With r2SCAN+rVV10, we obtain for the reaction PH2* + H* → PH* + H2(g) (elimination from an adsorbed fragment; the group's H leaves with the other site's H, and its P atom bonds to that site) at two bonded surface atoms (Ga-PH2 and P-H) on (110) face of GaP, otherwise bare (1.25 nm² cell) (remark: the surface rearranged as it relaxed) a zero-point correction to the reaction energy to the separated products of -0.16 eV.
Calculations on the Au_4 cluster on W(110) with a 1/2 ML (2×1) O overlayer in threefold hollows (lowest form found, unreacted with the surface) with r2SCAN+rVV10 (remark: this method missed its lab check; a larger cell may hold a lower, longer shape) yield a binding energy per atom relative to isolated adatoms (positive = bound) of -0.01 eV, an E_(N−1) + E_1 − E_N (adsorbed clusters and isolated adatom) of -0.50 eV, an energy per atom relative to the bulk metal of 0.34 eV, an E_b = (E_slab + n E_atom − E_cluster/slab)/n of 3.48 eV and a fragmentation energy into adsorbed clusters of 2 and 2 atoms of -0.38 eV.